Computed values

The reaction O-[C3H9Si]* + Ru(acac)2(CO)2 → O-Ru(acac)(CO)2* + [C3H9Si]acac (Ru(acac)2(CO)2 = bis(acetylacetonato)dicarbonylruthenium) at a full inhibitor layer of (dimethylamino)trimethylsilane (bound by SiMe3(NMe2) + H* → SiC3H9* + C2H7N; 2.8 per nm²), less one molecule per cell, on OH-terminated amorphous SiO2 (4.1 OH nm⁻²) (supercell area 1.45 nm², p_gas = 10 Pa) was studied in transition-state theory on rev-vdW-DF2//r2SCAN+rVV10 (remark: not checked against measurements; a higher saddle may lie on the way; crowded by its periodic images; one patch of a glass that a learned potential made; the slab has a lower form; with estimated vibrations), where its log10 of the first-order rate constant for reaction of the adsorbed species, in s⁻¹, at 250 °C equals -19.0.
Within transition-state theory on ωB97M-V//r2SCAN+rVV10, the reaction O-H* + HfCl4 → O-HfCl3* + HCl at a full inhibitor layer of butyl(dimethylamino)dimethylsilane (bound by SiMe2(nBu)(NMe2) + H* → SiC6H15* + C2H7N; 2.5 per nm²) on amorphous HfO2 with 6.7 OH per nm² (1.19 nm² cell, gas at 10 Pa) (remark: not checked against measurements; from a constrained structure, not a true saddle; one patch of a glass that a learned potential made; the top may be a constrained point on the way into the layer; with estimated vibrations) is found to have a log10 of the first-order rate constant for reaction of the adsorbed species, in s⁻¹, at 250 °C of -1.6.
Within transition-state theory on rev-vdW-DF2//r2SCAN+rVV10, the reaction [C7H5O2]* + Ru(tmm)(CO)3 → [C7H5O2]Ru(tmm)(CO)2* + CO (Ru(tmm)(CO)3 = tricarbonyl(trimethylenemethane)ruthenium) at a full inhibitor layer of benzoic acid (bound by PhCOOH → C7H5O2* + ½ H2; 5.6 per nm²) on bare TiN(100) (1.78 nm² cell, gas at 10 Pa) (remark: not checked against measurements; a structure isn't fully relaxed; from a constrained structure, not a true saddle; its electronic state is in doubt; other bonds change too; with estimated vibrations) is found to have a log10 of the first-order rate constant for reaction of the adsorbed species, in s⁻¹, at 250 °C of -141.9.
Within transition-state theory on rev-vdW-DF2//r2SCAN+rVV10, the reaction MoO2(acac)2 → C10H13MoO6* + H* (by C-H scission; MoO2(acac)2 = bis(acetylacetonato)dioxomolybdenum) at a full inhibitor layer of acetic acid (bound by AcOH → C2H3O2* + ½ H2; 7.4 per nm²), less one molecule per cell, on clean W(110) (supercell area 1.48 nm², p_gas = 10 Pa) (remark: not checked against measurements; with estimated vibrations) is found to have a log10 of the first-order rate constant for reaction of the adsorbed species, in s⁻¹, at 250 °C of -5.5.